First-principles data

* Y$_{4}$Ir$_{7}$Ga$_{6}$ (No. 229): r2SCAN DOS at the Fermi level (SOC included) 0.43 per eV per atom
* MgTa$_{2}$Ru$_{5}$B$_{2}$ (No. 127): r2SCAN DOS at the Fermi level (SOC included) 0.51 per eV per atom, E$_{coh}$ with spin-orbit coupling 6.42 eV atom⁻¹
* CaEu$_{2}$OsO$_{6}$ (No. 14): r2SCAN DOS at the Fermi level (SOC included) 1.00 per eV per atom
* LaAu$_{2}$Al (No. 62): r2SCAN DOS at the Fermi level (SOC included) 0.57 per eV per atom
* Zr$_{2}$Ta$_{3}$Ge$_{4}$ (No. 14): r2SCAN DOS at the Fermi level (SOC included) 0.34 per eV per atom
* Ca2PdAu (P21/m): r2SCAN DOS at the Fermi level (SOC included) 0.36 per eV per atom
* YTa$_{2}$B$_{6}$ (No. 191): r2SCAN DOS at the Fermi level (SOC included) 0.22 per eV per atom, E$_{coh}$ with spin-orbit coupling 6.95 eV atom⁻¹
* BaAu6Sb4 (P-6): r2SCAN DOS at the Fermi level (SOC included) 0.36 per eV per atom
* CaLa$_{3}$Y$_{2}$Te$_{6}$ (No. 12): r2SCAN+rVV10 DOS at the Fermi level (SOC included) 0.60 per eV per atom
* ScPdPtIn (No. 216): r2SCAN DOS at the Fermi level (SOC included) 0.46 per eV per atom
* Ca2Pd3Au9 (C222): r2SCAN DOS at the Fermi level (SOC included) 0.21 per eV per atom
* PdCu$_{2}$Au (No. 139): r2SCAN DOS at the Fermi level (SOC included) 0.25 per eV per atom
* TiNbSn$_{2}$Sb$_{2}$ (No. 99): r2SCAN DOS at the Fermi level (SOC included) 0.34 per eV per atom
* LiPtBe$_{4}$ (No. 216): r2SCAN DOS at the Fermi level (SOC included) 0.30 per eV per atom, E$_{coh}$ with spin-orbit coupling 4.10 eV atom⁻¹
* Nd$_{3}$Ag$_{4}$Sn$_{4}$ (No. 71): r2SCAN DOS at the Fermi level (SOC included) 0.21 per eV per atom
* Mg4PdPt2Au (R-3m): r2SCAN DOS at the Fermi level (SOC included) 0.33 per eV per atom
* Ti$_{4}$TaBi$_{2}$ (No. 140): r2SCAN DOS at the Fermi level (SOC included) 0.82 per eV per atom
* Hf$_{3}$CrPt$_{12}$ (No. 123): r2SCAN DOS at the Fermi level (SOC included) 0.53 per eV per atom, E$_{coh}$ with spin-orbit coupling 6.13 eV atom⁻¹
* Pt$_{5}$Sb (No. 65): r2SCAN DOS at the Fermi level (SOC included) 0.78 per eV per atom
* Sr$_{2}$Ir$_{4}$SnSb$_{3}$ (No. 115): r2SCAN DOS at the Fermi level (SOC included) 0.40 per eV per atom
* Hf3PdAl3Ge2 (P-62m): r2SCAN DOS at the Fermi level (SOC included) 0.49 per eV per atom
* WRuIr6 (P4/mmm): r2SCAN DOS at the Fermi level (SOC included) 0.85 per eV per atom, E$_{coh}$ with spin-orbit coupling 6.66 eV atom⁻¹
* Fe$_{3}$Pd$_{12}$Pt (No. 123): r2SCAN DOS at the Fermi level (SOC included) 0.73 per eV per atom
* Sc$_{3}$AuGa$_{5}$ (No. 189): r2SCAN DOS at the Fermi level (SOC included) 0.33 per eV per atom